First-principles data

Crystal  Symmetry  System  Functional  Remark  Result
SnPt$_6$Mg  P4/mmm  same cell size and shape as MgPt$_6$Al  LDA  -  density of states within about 0.2 eV of the Fermi level 0.618 states/eV per atom
Ga$_4$NP$_2$Sb  P3m1  -  MS-PBEl  -  density of states within about 0.2 eV of the Fermi level 0.110 states/eV per atom
BaSi2  P6/mmm  -3% biaxial strain in the (11-20) plane, other dimensions held  MS-B86bl  -  density of states within about 0.2 eV of the Fermi level 0.496 states/eV per atom; mean Fermi velocity 5.781 10⁵ m/s; mean in-plane stress, positive in tension -4.545 GPa
InRh$_4$HfMg$_2$  P4/mmm  -  WC  doubtful: the average over energy may be far from the value at the Fermi level itself, and can even change the other way  density of states within about 0.2 eV of the Fermi level 0.215 states/eV per atom
CuMoV$_2$  P4/nmm  -  HSE12  -  density of states within about 0.2 eV of the Fermi level 0.420 states/eV per atom
Ga$_4$InRhY  P4/mmm  -  LDA  -  density of states within about 0.2 eV of the Fermi level 0.287 states/eV per atom
Al$_5$Ti$_3$  P4/mmm  -  BEEF-vdW  -  density of states within about 0.2 eV of the Fermi level 0.676 states/eV per atom
Ti2InAlC  P4/mmm  -  vdW-DF-cx  -  density of states within about 0.2 eV of the Fermi level 0.740 states/eV per atom